{"formula": "Al₂O₃ on (001) silicon", "case": "Al atom (bonded to 4 O at 1.72 to 1.90 Å; 3.2 Å from the defect's centre; 5.9 Å into the amorphous Al2O3 from the other interface) at an O vacancy (charge +2; 6.7 Å into the amorphous Al2O3 from the interface) in a stack", "xc": "r²SCAN ΔSCF on HSE06 geometries", "remark": "atoms' shifts narrowly missed their lab check; one small model of the interface; includes a wider rearrangement of the stack; atoms move off their sites; a final state kept from drawing electrons into an empty level; the frozen core made Al's shifts 12% off in test molecules", "ΔBE(Al 2p) vs. the interior mean of defect-free amorphous Al₂O₃ [eV]": 0.85}